r²SCAN predicts that a (11-20)-oriented surface of trigonal barium disilicide has a work function of 2.9 eV.
r²SCAN gives a (210)-oriented surface of Ni3As2 (trinickel diarsenide) (P-4m2) (treated as non-magnetic) a work function of 4.9 eV.
r²SCAN predicts that a (121)-oriented surface of Cu4Pr3Si4 (Immm) has a work function of 3.6 eV.
r²SCAN gives the (001) surface of Ba3Nb2O7 (I4/mmm) a work function of 2.0 eV.
r²SCAN gives a (01-18)-oriented surface of AlFe5Mn2 (R-3m) a work function of 4.5 eV.
r²SCAN gives the (10-11) surface of Mg2IrCu3 (R-3m) a work function of 3.6 eV.
r²SCAN predicts that the (001) surface of CaRhSi2 (Cmcm) has a work function of 4.0 eV.
PBEsol gives a (11-21)-oriented surface of Cu4HoNi (P-6m2) (treated as non-magnetic) a work function of 4.1 eV.